DFT results

- rhombohedral PdRh [R-3m], superlattice, 1/1 stacking: DFT-PBEsol ρ × λ parallel to the c axis 3.743 10⁻¹⁶ Ω m²
- monoclinic Co2NiPdSi3Ge [Pm], superlattice, 2/2 stacking: DFT-r2SCAN (remark: doubtful: it includes the strain energy of another functional's geometry) formation energy -0.36 eV atom⁻¹
- tetragonal Al2AsPS4Se4 [P-4], superlattice, 2/2 stacking: DFT (LDA) electron effective mass m* 0.99 m₀
- FeBr2, sheet, two layers, parallel, Br over Fe: r2SCAN+rVV10 N(E) within ~0.2 eV of EF 0.840 states/eV per atom, spin polarization around the Fermi energy -100 %, largest atomic spin magnetic moment 3.579 μ_B, adhesion energy between the two layers 0.209 J/m2
- monoclinic HfZrNbNiSi4 [Pm], superlattice, 1/1 stacking: PET-OMat-S (machine-learned potential) Voigt–Reuss–Hill shear modulus 62.90 GPa, aggregate Young's modulus Y (VRH) 165.2 GPa, highest Gamma-point phonon wavenumber of the calculated cell 423.7 1/cm, Poisson's ratio (Voigt–Reuss–Hill average) 0.313, longitudinal wave velocity of the polycrystalline aggregate 5.733 km s⁻¹, aggregate shear-wave velocity VS 2.989 km s⁻¹
- MoSeTe, sheet, two layers, parallel, Te over a hollow: DFT (LDA) (remark: doubtful) ionization energy 5.46 eV
- BP, two-dimensional (2D) nanosheet, 2L, parallel orientation, B eclipsing B: r2SCAN+rVV10 lattice parameter a 3.198 Å, mean NN distance 1.847 Å, thickness d from the bottommost to the topmost atom 4.164 Å, distance between the centres of the two layers 4.162 Å
- PtNiCu [P3m1]: DFT-PBEsol magnetization M 0.23 μB/atom
- tetragonal CoPtGeSi [P4mm]: PET-OMat-S (machine-learned potential) Voigt–Reuss–Hill shear modulus 57.76 GPa, aggregate Young's modulus Y (VRH) 155.9 GPa, elastic stiffness c11 201.2 GPa, elastic stiffness c12 168.0 GPa, elastic stiffness c13 131.8 GPa, elastic stiffness c33 294.8 GPa
- orthorhombic In2Al2As2BiSb [Pmm2], superlattice, 1/1 stacking: DFT-PBEsol crystallographic density Dx 5.465 g cm⁻³, mean NN distance 2.595 Å, lattice parameter a 4.376 Å, b-axis lattice constant 8.632 Å, c-axis length 6.148 Å, mean interatomic distance between antimony and its 4 nearest neighbouring atoms 2.713 Å
- rhombohedral Mg3S2Se [R3]: DFT-PBEsol harmonic mean of the directional hole effective masses 0.678 m₀
- tetragonal Zr2GeSiS2 [P-4m2]: PW91 (remark: doubtful: it includes the strain energy of another functional's geometry) formation energy -1.20 eV atom⁻¹
- orthorhombic Na2Mg2SbAs [Pccm], superlattice, 2/2 stacking: DFT-PBEsol mean interatomic distance between antimony and its 9 nearest neighbouring atoms 3.107 Å
- tetragonal In2GaAs3 [I-4m2]: SCAN (remark: doubtful: it includes the strain energy of another functional's geometry) formation energy -0.33 eV atom⁻¹
- rhombohedral ZnHfO3 [R-3c]: mBJ electron effective mass m* 0.46 m₀
- PtSe2, sheet, two layers, turned 180°, Se over a deeper Se: PBE+D3(BJ) (remark: doubtful) ionization energy 4.92 eV
- Al2SbAs [P-4m2], 3 + 3 superlattice: DFT-PBE volume per atom 26.8 Å³/atom
- rhombohedral Al2InGaP2As2 [R3m], superlattice, 1/1 stacking: DFT-PBE crystallographic density Dx 3.966 g cm⁻³, mean NN distance 2.431 Å, lattice parameter a 4.059 Å, c-axis length 39.65 Å, mean interatomic distance between gallium and its 4 nearest neighbouring atoms 2.465 Å, mean interatomic distance between indium and its 4 nearest neighbouring atoms 2.562 Å
- trigonal LiGaO2 [P3m1]: SevenNet-0 (machine-learned potential) formation energy -1.88 eV atom⁻¹
- HgZnSeS [P3m1]: DFT-PBEsol calculated band gap 0.22 eV
- orthorhombic InGaAlAs2Sb [Pmn2_1], superlattice, 2/2 stacking: PET-OMat-S (machine-learned potential) volume per atom 27.7 Å³/atom
- tetragonal Cs2Na2TeS [P4mm], superlattice, 1/1 stacking: PBE+D3(BJ) formation energy -1.10 eV atom⁻¹
- Al2TeSe, two-dimensional (2D) nanosheet, double layer, 180° relative rotation, Se facing a hollow of the other layer: PET-OMat-S+D3(BJ) (machine-learned potential) adhesion energy between the two layers 0.275 J/m2
- VS2, two-dimensional (2D) nanosheet, double layer, 180° relative rotation, S facing a hollow of the other layer: PBE+D3(BJ) magnetization M 0.29 μB/atom